When SrTiN<sub>2</sub>(001)/CuSbS<sub>2</sub>(001) is calculated with r2SCAN+rVV10 with HSE06 band edges, the valence offset (film less substrate) is 1.06 eV and the conduction offset (film less substrate) is 1.34 eV.

We ran r2SCAN+rVV10 with HSE06 band edges on cubic CdSe(110)/ScNiBi(110) and found that its valence offset (film less substrate) is -1.87 eV and its conduction offset (film less substrate) is -0.683 eV.

When GeSe(001)/cubic ZnS(110) is calculated with r2SCAN+rVV10 with HSE06 band edges, the valence offset (film less substrate) is 1.24 eV and the conduction offset (film less substrate) is -0.833 eV.

We ran r2SCAN+rVV10 with HSE06 band edges on YPO<sub>4</sub>(110)/TiS<sub>3</sub>(001) and found that its valence offset (film less substrate) is -2.53 eV and its conduction offset (film less substrate) is 4.25 eV.

We ran r2SCAN+rVV10 with HSE06 band edges on Ca<sub>3</sub>AsN(110)/trigonal La<sub>2</sub>O<sub>3</sub>(0001) and found that its valence offset (film less substrate) is 3.20 eV and its conduction offset (film less substrate) is -0.441 eV.

When BaS<sub>3</sub>(100)/hexagonal CdSe(10-10) is calculated with r2SCAN+rVV10 with HSE06 band edges, the valence offset (film less substrate) is -0.0998 eV and the conduction offset (film less substrate) is 0.895 eV.

We ran r2SCAN+rVV10 with HSE06 band edges on Aea2 Si2CN4(100) on Pnma Sr3GeO(010) and found that its valence offset (film less substrate) is -3.60 eV and its conduction offset (film less substrate) is 1.51 eV.

When Fm-3m RbH(100) on F-43m CdSe(110) is calculated with r2SCAN+rVV10 with HSE06 band edges, the valence offset (film less substrate) is 0.00894 eV and the conduction offset (film less substrate) is 2.52 eV.

We ran r2SCAN+rVV10 with HSE06 band edges on TcP<sub>3</sub>(100)/Zn<sub>3</sub>Mo<sub>2</sub>O<sub>9</sub>(001) and found that its valence offset (film less substrate) is 2.09 eV and its conduction offset (film less substrate) is -1.37 eV.

When BeTe(110)/LaScO<sub>3</sub>(100) is calculated with r2SCAN+rVV10 with HSE06 band edges, the valence offset (film less substrate) is 3.09 eV and the conduction offset (film less substrate) is -0.365 eV.

We ran r2SCAN+rVV10 with HSE06 band edges on RhF<sub>3</sub>(10-14)/MgWO<sub>4</sub>(110) and found that its valence offset (film less substrate) is 0.412 eV and its conduction offset (film less substrate) is -1.20 eV.

When SrZnO<sub>2</sub>(001)/KTbS<sub>2</sub>(0001), lattice match 2 is calculated with r2SCAN+rVV10 with HSE06 band edges (remark: 4f levels left out), the valence offset (film less substrate) is -3.06 eV and the conduction offset (film less substrate) is -2.35 eV.

We ran r2SCAN+rVV10 with HSE06 band edges on LuVO<sub>4</sub>(100)/CaMg<sub>2</sub>N<sub>2</sub>(0001) and found that its valence offset (film less substrate) is -3.64 eV and its conduction offset (film less substrate) is -2.52 eV.

We ran r2SCAN+rVV10 with HSE06 band edges on AlInAs<sub>2</sub>(001) [zincblende (100)]/Si(100) and found that its valence offset (film less substrate) is -0.555 eV and its conduction offset (film less substrate) is -0.273 eV.

We ran r2SCAN+rVV10 with HSE06 band edges on Zn<sub>2</sub>V<sub>2</sub>O<sub>7</sub>(021)/GaSb(110) and found that its valence offset (film less substrate) is -3.30 eV and its conduction offset (film less substrate) is -0.461 eV.

When BaTe(100)/Mg<sub>2</sub>Sn(110) is calculated with r2SCAN+rVV10 with HSE06 band edges, the valence offset (film less substrate) is -1.74 eV and the conduction offset (film less substrate) is 0.265 eV.

When monoclinic Ga<sub>2</sub>O<sub>3</sub>(100)/ZnAl<sub>2</sub>Te<sub>4</sub>(100) is calculated with r2SCAN+rVV10 with HSE06 band edges, the valence offset (film less substrate) is -1.74 eV and the conduction offset (film less substrate) is 0.232 eV.

When In<sub>4</sub>Sn<sub>3</sub>O<sub>12</sub>(001)/CuBSe<sub>2</sub>(101) is calculated with r2SCAN+rVV10 with HSE06 band edges, the valence offset (film less substrate) is -2.68 eV and the conduction offset (film less substrate) is -2.25 eV.

We ran r2SCAN+rVV10 with HSE06 band edges on P-3m1 Nd2O2Se(0001) on C2/c ZnSiO3(110) (remark: 4f levels left out) and found that its valence offset (film less substrate) is 2.50 eV and its conduction offset (film less substrate) is -0.0690 eV.

We ran r2SCAN+rVV10 with HSE06 band edges on K<sub>2</sub>MgH<sub>4</sub>(001)/CaTe(100) and found that its valence offset (film less substrate) is -0.801 eV and its conduction offset (film less substrate) is 1.78 eV.

When R-3m Ba3As2O8(0001) on F-43m InP(110) is calculated with r2SCAN+rVV10 with HSE06 band edges, the valence offset (film less substrate) is -2.22 eV and the conduction offset (film less substrate) is 2.67 eV.

We ran r2SCAN+rVV10 with HSE06 band edges on P63/mmc WSe2(0001) on Pm-3m RbGeI3(110) and found that its valence offset (film less substrate) is -0.255 eV and its conduction offset (film less substrate) is 0.803 eV.

When HfGeTe<sub>4</sub>(010)/Rb<sub>2</sub>S(110) is calculated with r2SCAN+rVV10 with HSE06 band edges, the valence offset (film less substrate) is 1.11 eV and the conduction offset (film less substrate) is -1.20 eV.

When HfSe<sub>3</sub>(001)/Si(110) is calculated with r2SCAN+rVV10 with HSE06 band edges, the valence offset (film less substrate) is -0.224 eV and the conduction offset (film less substrate) is -0.514 eV.

We ran r2SCAN+rVV10 with HSE06 band edges on SnTe(110)/YPO<sub>4</sub>(100) and found that its valence offset (film less substrate) is 4.59 eV and its conduction offset (film less substrate) is -3.02 eV.

When Ca<sub>4</sub>Sb<sub>2</sub>O(001)/trigonal SiO<sub>2</sub>(01-11) is calculated with r2SCAN+rVV10 with HSE06 band edges, the valence offset (film less substrate) is 4.76 eV and the conduction offset (film less substrate) is -1.74 eV.

We ran r2SCAN+rVV10 with HSE06 band edges on CuBS<sub>2</sub>(101)/Sr<sub>3</sub>SiO<sub>5</sub>(110) and found that its valence offset (film less substrate) is 0.400 eV and its conduction offset (film less substrate) is -2.48 eV.

We ran r2SCAN+rVV10 with HSE06 band edges on GaP(110)/SrBi<sub>2</sub>O<sub>4</sub>(100) and found that its valence offset (film less substrate) is 1.11 eV and its conduction offset (film less substrate) is -0.208 eV.

We ran r2SCAN+rVV10 with HSE06 band edges on Bi<sub>4</sub>Si<sub>3</sub>O<sub>12</sub>(100)/SiO<sub>2</sub>(110) (I-42d), lattice match 2 and found that its valence offset (film less substrate) is 1.86 eV and its conduction offset (film less substrate) is -1.13 eV.

When InP(110)/DyCl<sub>3</sub>(010) is calculated with r2SCAN+rVV10 with HSE06 band edges (remark: 4f levels left out), the valence offset (film less substrate) is 2.97 eV and the conduction offset (film less substrate) is -0.429 eV.

When InSb(110)/In<sub>2</sub>Si<sub>2</sub>O<sub>7</sub>(010) is calculated with r2SCAN+rVV10 with HSE06 band edges, the valence offset (film less substrate) is 3.35 eV.

We ran r2SCAN+rVV10 with HSE06 band edges on NaScO<sub>2</sub>(10-14)/Rb<sub>2</sub>O(110) and found that its valence offset (film less substrate) is -0.431 eV and its conduction offset (film less substrate) is 2.61 eV.